Formula	Space group	Case	Functional	Remark	Result
BeZn₆S₄Te₃	Cm	Cu-for-Zn substitution (Cu(Zn)) (site 3 of 6), 1 of 12 replaced	DFT (PBEsol)	doubtful	net spin magnetic moment per cell 0.150 Bohr magnetons; highest spin moment of any atom 0.029 Bohr magnetons
BaTiO3	C2221	Sc substituting for Ti (site 2 of 2), 1 in 6	DFT (r2SCAN)	doubtful	net spin magnetic moment per cell 1 Bohr magnetons; highest spin moment of any atom 0.468 Bohr magnetons
stannite Cu₂CoSnSe₄	-	vanadium-for-Sn substitution, 1 of 4 replaced	r2SCAN+rVV10	doubtful: the moment doesn't fit the electron count, so bands are partly filled on this k-mesh	net spin magnetic moment per cell 1.208 Bohr magnetons; highest spin moment of any atom 2.313 Bohr magnetons
RuC₄O₄	Ibam	B-for-C substitution (B(C)) (site 1 of 2), 1 of 16 replaced	DFT (LDA)	doubtful	net spin magnetic moment per cell 0.188 Bohr magnetons; highest spin moment of any atom 0.010 Bohr magnetons
Hf₃Zr₂V₃N₈	R3m	O-for-N substitution (O(N)) (site 5 of 8), 12.5% O doping	DFT (PBEsol)	doubtful	net spin magnetic moment per cell 0.770 Bohr magnetons; highest spin moment of any atom 0.837 Bohr magnetons
CrGa₃	P4₂/mnm	neutral Ga monovacancy (V(Ga)) (2-fold site), 32 atoms/cell	r2SCAN+rVV10	doubtful	net spin magnetic moment per cell 3 Bohr magnetons; highest spin moment of any atom 1.816 Bohr magnetons
CaMgTi₂O₆	R3	neutral Ca monovacancy (V(Ca)), 40 atoms/cell	DFT (PBEsol)	-	net spin magnetic moment per cell 2 Bohr magnetons; highest spin moment of any atom 0.277 Bohr magnetons
B₃N₂P	C222	neutral N monovacancy (V(N)) (site 1 of 3), 72 atoms/cell	r2SCAN+D3(BJ)	-	net spin magnetic moment per cell 1 Bohr magnetons; highest spin moment of any atom 0.075 Bohr magnetons
alpha-Zn₃V₂O₈	-	Pb-for-vanadium substitution (Pb(V)), 1 of 4 replaced	HLE17	-	net spin magnetic moment per cell 1 Bohr magnetons; highest spin moment of any atom 0.312 Bohr magnetons
BaNb₂O₆	Pbam	Pb-for-Nb substitution (Pb(Nb)), 25% Pb doping	DFT (LDA)	doubtful: the moment doesn't fit the electron count, so bands are partly filled on this k-mesh	net spin magnetic moment per cell 0.594 Bohr magnetons; highest spin moment of any atom 0.169 Bohr magnetons
c-BN	-	Pb-for-B substitution (Pb(B)), 1 of 27 replaced	DFT (r2SCAN)	-	net spin magnetic moment per cell 0.999 Bohr magnetons; highest spin moment of any atom 0.152 Bohr magnetons
karrooite (MgTi₂O₅)	-	Ag-for-Mg substitution (Ag(Mg)), 1 of 6 replaced	DFT (PBEsol)	-	net spin magnetic moment per cell 1 Bohr magnetons; highest spin moment of any atom 0.430 Bohr magnetons
Na₂NiGaF₇	Imma	Pb-for-Na substitution (Pb(Na)) (site 1 of 2), 1 of 8 replaced	WC	not the ground state	net spin magnetic moment per cell 7 Bohr magnetons; highest spin moment of any atom 1.519 Bohr magnetons
Cs₂RbAlCl₆	Fm3̄m	neutral Cl interstitial (Clᵢ), 30 atoms/cell	N12	-	net spin magnetic moment per cell 1 Bohr magnetons; highest spin moment of any atom 0.443 Bohr magnetons
4H-PbI₂	P6₃mc	Bi-for-Pb substitution (Bi(Pb)), 12.5% Bi doping	r2SCAN+D3(BJ)	doubtful: the moment doesn't fit the electron count, so bands are partly filled on this k-mesh	net spin magnetic moment per cell 0.778 Bohr magnetons; highest spin moment of any atom 0.288 Bohr magnetons
Ba₃SrNb₂O₉	P3̄m1	Lu-for-Nb substitution (Lu(Nb)), 1 of 4 replaced	DFT (r2SCAN)	-	net spin magnetic moment per cell 2 Bohr magnetons; highest spin moment of any atom 0.607 Bohr magnetons
Rb2PdI2Br4	I4/mmm	neutral Br vacancy, 36-atom cell	DFT (LDA)	-	net spin magnetic moment per cell 1 Bohr magnetons; highest spin moment of any atom 0.379 Bohr magnetons
LiSc₂NbO₆	R3	W-for-Nb substitution (W(Nb)), 1 of 4 replaced	BEEF-vdW	-	net spin magnetic moment per cell 0.999 Bohr magnetons
CsAuF₄	C2/m	Co-for-Au substitution (Co(Au)) (site 2 of 2), 1 of 4 replaced	TASK	-	net spin magnetic moment per cell 4 Bohr magnetons; highest spin moment of any atom 3.221 Bohr magnetons
ε-InSe	P6̄m2	Cu-for-Se substitution (Cu(Se)) (site 1 of 2), 1 of 16 replaced	EV93	doubtful: the moment doesn't fit the electron count, so bands are partly filled on this k-mesh	net spin magnetic moment per cell 0.783 Bohr magnetons; highest spin moment of any atom 0.068 Bohr magnetons
NaLaNiWO6	P21/m	neutral O vacancy (site 4 of 4), 40-atom cell	DFT (PBEsol)	doubtful	net spin magnetic moment per cell 6 Bohr magnetons
TiMnTe4	P-3m1	Nb substituting for Ti, 1 in 4	TASK	doubtful	net spin magnetic moment per cell 13.73 Bohr magnetons
Hg₃ZnSeTe₃	R3m	Bi-for-Te substitution (Bi(Te)) (next to 4 Hg), 1 of 12 replaced	hybrid DFT (HSE06)	doubtful	net spin magnetic moment per cell 0.250 Bohr magnetons; highest spin moment of any atom 0.070 Bohr magnetons
Li₁₄P₂N₆O₃	P3̄	neutral Li monovacancy (V(Li)) (9-fold site), 25 atoms/cell	DFT (PBEsol)	-	net spin magnetic moment per cell 1 Bohr magnetons; highest spin moment of any atom 0.141 Bohr magnetons
scheelite LuVO₄	-	Dy-for-Lu substitution (Dy(Lu)), 1 of 4 replaced	DD-r2SCANH	-	net spin magnetic moment per cell 5 Bohr magnetons; highest spin moment of any atom 4.887 Bohr magnetons
KNaMg₂Bi₂	P4mm	Ge-for-Bi substitution (Ge(Bi)) (site 1 of 2), 1 of 8 replaced	BLYP	doubtful	net spin magnetic moment per cell 0.333 Bohr magnetons; highest spin moment of any atom 0.052 Bohr magnetons
TiVCl₆	C2/m	Co-for-vanadium substitution (Co(V)), 1 of 4 replaced	rVV10	doubtful: the moment doesn't fit the electron count, so bands are partly filled on this k-mesh	net spin magnetic moment per cell 0.525 Bohr magnetons; highest spin moment of any atom 2.101 Bohr magnetons
tetragonal rutile SnO₂	-	Cd-for-Sn substitution (Cd(Sn)), 1 of 8 replaced	DFT (PBEsol)	doubtful: the moment doesn't fit the electron count, so bands are partly filled on this k-mesh	net spin magnetic moment per cell 1.467 Bohr magnetons; highest spin moment of any atom 0.187 Bohr magnetons
BaSrNiMoO₆	F4̄3m	Al-for-Ni substitution (Al(Ni)), 1 of 4 replaced	DFT (r2SCAN)	-	net spin magnetic moment per cell 7 Bohr magnetons; highest spin moment of any atom 1.678 Bohr magnetons
monoclinic ZrO2	P21/c	Cd substituting for Zr, 1 in 8	DFT (LDA)	-	net spin magnetic moment per cell 2 Bohr magnetons; highest spin moment of any atom 0.462 Bohr magnetons
Ba2RuFeO6	Fm-3m	Os substituting for Fe, 1 in 4	hybrid DFT (HSE06)	not the ground state; doubtful	net spin magnetic moment per cell 22 Bohr magnetons; highest spin moment of any atom 4.096 Bohr magnetons
2H-WS₂	P6₃/mmc	Mn-for-W substitution (Mn(W)), 1 of 8 replaced	rVV10	-	net spin magnetic moment per cell 1 Bohr magnetons; highest spin moment of any atom 1.139 Bohr magnetons